Simulation summary

Formula, Case, Functional, Remark, Ge-Cl distance at the transition state (a bond that the reaction forms) [Å], Ge-H distance at the transition state (a bond that the reaction forms) [Å], Chlorine–hydrogen separation in the transition state for the bond that breaks [Å], TS bond distance of the Ge–Ge bond cleaved in the reaction [Å], Lower-bound value of the transition structure's imaginary frequency [cm⁻¹]
"OH/H-terminated Ge(100)-(2×1) (one of each per dimer, all OH on one side of the row)", "etch step (*Ge)2(*GeH)Ge(OH) + HCl(g) → (*Ge)(*GeH)GeCl(OH) + *GeH (HCl breaking the Ge-Ge back bond), at the Ge that starts bonded to O at 1.80, Ge at 2.44, Ge at 2.45 and Ge at 2.52 Å, whose 2.45 Å bond breaks, 1.28 nm² cell", r²SCAN+rVV10, the saddle covers only a later part of the step, 2.20, 1.77, 2.58, 3.39, 1259